DFT results

Q: What does MS-B86bl give for a neutral S-on-Ge antisite (site 3 of 5) in SnGe5SSe5 [Pm] (24-atom cell, from the pure elements) (remark: doubtful: it includes the strain energy of another functional's geometry)?
A: The formation energy E_f is 1.56 eV.

Task: estimate the HSE result for a neutral missing tin atom (VSn) in SnGa₃La₄ [Pmm2] (32-atom cell, from the pure elements) (remark: doubtful: it includes the strain energy of another functional's geometry).
Answer: formation energy E_f 3.19 eV

Task: estimate the GAM result for a neutral gallium-on-zinc antisite (GaZn) in GaZnBa [Pnma] (24-atom cell, from the pure elements) (remark: doubtful: it includes the strain energy of another functional's geometry).
Answer: formation energy E_f -0.54 eV

Task: estimate the SevenNet-l3i5 (machine-learned potential) result for neutral potassium at an interstitial site (Kᵢ) in WAs₂ [C2/m] (36-atom cell, As-rich).
Answer: formation energy E_f 5.69 eV

Q: What does GGA-PBEsol give for a neutral missing antimony atom (VSb) (site 3 of 3) in Al₃InPSb₃ [Pmm2] (32-atom cell, from the pure elements)?
A: The formation energy E_f is 3.27 eV.

Q: What does r²SCAN give for a neutral magnesium-on-zirconium antisite (MgZr) in Cu₄ZrMg [F-43m] (24-atom cell, from the pure elements)?
A: The formation energy E_f is 0.10 eV.

Q: What does vdW-DF-cx give for a neutral missing tin atom (VSn) in Sn₂GaIn₉ [P4/mmm] (24-atom cell, from the pure elements) (remark: doubtful: it includes the strain energy of another functional's geometry)?
A: The formation energy E_f is 0.45 eV.

Task: estimate the BEEF-vdW result for a neutral missing yttrium atom (VY) (15-fold site) in Zn₂AgY₅ [Fmmm] (32-atom cell, from the pure elements) (remark: doubtful: it includes the strain energy of another functional's geometry).
Answer: formation energy E_f 2.05 eV